First-principles data

compound & space group & system & functional & remark & result \\
\hline
monoclinic Mg$_2$Ge$_3$O$_8$ & C2/m, no. 12 & - & OFR2 & - & formation energy -2.07 eV per atom \\
rhombohedral Li₂NaAsBr₆ & R3̄ & - & r2SCAN & - & lowest ω$_{opt}$(Γ) (< 0 if imaginary) 62.70 cm^-1; average high-frequency dielectric constant 3.816; isotropically averaged refractive index n(λ → ∞) 1.954; signed birefringence (n$_ε$ − n$_ω$) -0.199 \\
tetragonal ordered Mg$_{0.5}$Zn$_{0.5}$O & P4/mmm, no. 123 & - & MACE-MPA-0 (machine-learned potential) & - & formation energy -2.14 eV per atom \\
Cu2NiSiSe4 & Fmm2 & - & r2SCAN & - & net magnetization 0.00 μ_B/atom \\
orthorhombic HfTi$_2$N & Cmmm, no. 65 & - & PET-OMat-S (machine-learned potential) & - & shear modulus (VRH average) 80.04 GPa; isotropic Young's modulus in the Voigt–Reuss–Hill (VRH) scheme 201.6 GPa; Poisson's ratio ν$_H$ in the Hill approximation 0.260; speed of sound (longitudinal, polycrystalline) 5.541 km/s; shear sound speed (polycrystalline) 3.157 km/s; θ$_D$^el 424.6 K \\
La2YAlO6 & R-3 & - & LC-ωPBE & - & theoretical bandgap 11.76 eV \\
tetragonal Ti$_4$PtLi & P4/mmm, no. 123 & (110)-plane biaxial strain: -2.4% & rev-vdW-DF2 & - & electronic density of states near the Fermi level (within about 0.2 eV) 0.571 states/eV per atom; strain-induced change in total energy 7.909 meV per atom; average in-plane stress (tensile positive) -3.336 GPa \\
hexagonal BaCdOSe & P6$_3$mc, no. 186 & (0001) in-plane biaxial strain of +1.5%, no out-of-plane cell relaxation & LDA & - & theoretical bandgap 1.47 eV \\
orthorhombic TaS$_2$F & Imma, no. 74 & - & rev-vdW-DF2 & - & electronic density of states near the Fermi level (within about 0.2 eV) 0.178 states/eV per atom \\
rhombohedral Ba$_2$FeLi & R3m, no. 160 & - & r2SCAN & not the ground state & formation energy 0.42 eV per atom \\
monoclinic magnesium molybdate (MgMoO$_4$) & P2$_1$/c, no. 14 & - & HSE06 & - & density 1.925 g/cm^3; mean nearest-neighbor separation 1.779 Å; cell length a 6.034 Å; cell length b 10.28 Å; length of lattice vector c 11.88 Å; conventional unit cell angle β 120.4 deg \\
tetragonal ordered MgMnSi$_{0.75}$Ge$_{0.25}$ & I4mm, no. 107 & +1.5% [110] uniaxial strain & r2SCAN & not the ground state; doubtful: the cells may be in different spin or electronic states, so their differences needn't come from the stated change & V/N 16.6 Å^3/atom \\
trigonal Sn$_3$S$_2$Se$_4$ & P3m1, no. 156 & -0.5% [0001] uniaxial strain & rVV10 & without LO-TO splitting & maximum zone-center phonon frequency (no LO-TO splitting) 289 cm^-1 \\
orthorhombic ordered Hg$_{0.75}$Zn$_{0.25}$Se$_{0.25}$Te$_{0.75}$ & Pmm2, no. 25 & (001)-plane biaxial strain: +2.4% & PET-OMAD-S (machine-learned potential) & - & strain-induced change in total energy 4.148 meV per atom; average in-plane stress (tensile positive) 0.870 GPa \\
cubic Y$_3$ScPt$_4$Sb$_4$ & P$\bar{4}$3m, no. 215 & - & PBEsol & - & theoretical bandgap 0.50 eV \\
rock-salt InP & Fm-3m & +0.5% biaxial strain in the (110) plane & SCAN & - & electronic density of states near the Fermi level (within about 0.2 eV) 0.511 states/eV per atom; average Fermi velocity 7.208 10⁵ m/s \\